According to r²SCAN on r²SCAN+rVV10 geometries, a surface Rh atom (bonded to 9 Rh, and to 2 C of the adsorbate; 0.2 Å above the adsorbate-free surface's top heavy atom; one of 2 alike) beside reacted dicobalt hexacarbonyl tert-butylacetylene (split into C10H10Co2O4 (on Rh) and 2 × CO (on Rh)) on bare Rh(111) slab (areal coverage of 1.01 per square nanometer) (remark: other products may be lower) has a Bader charge of Rh (ground state) of 0.12 e, a Bader charge of Rh (with the core hole, counting its charge) of -0.01 e and a range of the initial-state Rh 3d5/2 shifts over the like atoms (highest less lowest) of 0.10 eV. At the r²SCAN+rVV10 level, a C atom (in C8H10O2Ru; bonded to O and Ru, and to 3 Mo of the surface) of reacted tricarbonyl(2,3-dimethylbutadiene)ruthenium (split into C8H10O2Ru (on Mo and O) and CO (on Mo)) on (110) surface of molybdenum with a 2×1 superstructure of oxygen in threefold hollows at half-monolayer coverage (areal coverage of 0.89 per square nanometer) (remark: other products may be lower) shows a bond length C-O of 1.26 Å, a bond length C-Ru of 2.02 Å, a shortest bond length C-Mo (to the surface) of 2.05 Å, a longest bond length C-Mo (to the surface) of 2.55 Å and a height above the adsorbate-free surface's top heavy atom of 0.5 Å.